First-principles data

When γs-FeLi2SiO4 (at 600 K) is calculated with r²SCAN+U, the lattice thermal conductivity within one 100 nm grain (a) is 3.7 W/(m K), the lattice thermal conductivity within one 100 nm grain (b) is 2.7 W/(m K) and the lattice thermal conductivity within one 100 nm grain (c) is 2.5 W/(m K).
When hole transport in CoMoB (space group Pnma, no. 62) is calculated with r²SCAN + SOC (remark: The undoped crystal's own electrons and holes change the coefficient by 10 μV/K or more up to 10²¹ per cm³ at 300 K, up to 10²¹ at 600 K and up to 10²¹ at 900 K, and the second set's often at heavier doping and lower temperature too. Those values hang on the overlap, and on giving electrons and holes the same relaxation time. r2SCAN can close a real gap. HSE06 gives these bands no gap), the highest power factor over relaxation time (300 K) is 2.7 ×10¹⁰ W/(m K² s), the highest power factor over relaxation time (600 K) is 3.4 ×10¹⁰ W/(m K² s) and the highest power factor over relaxation time (900 K) is 2.1 ×10¹⁰ W/(m K² s).
We ran r2SCAN on CrVO4-type InPO4 (space group Cmcm, no. 63) (at 300 K) and found that its lattice thermal conductivity is 10 W/(m K), its isotopically pure lattice thermal conductivity is 10 W/(m K), its lattice thermal conductivity in 100 nm grains is 6.0 W/(m K), its lattice thermal diffusivity is 4.6 mm²/s, its isochoric heat capacity is 2.25 MJ/(m³ K) and its heat capacity weighted anharmonic linewidth percent of frequency is 1.7.
We ran r²SCAN + SOC on CB electrons in NASICON-type NaSn2P3O12 (space group R-3, no. 148) and found that its Seebeck coefficient at 900 K (doping 1e+18 per cm³) is -551 μV/K, its Seebeck coefficient at 900 K (doping 1e+19 per cm³) is -354 μV/K and its Seebeck coefficient at 900 K (doping 1e+20 per cm³) is -170 μV/K.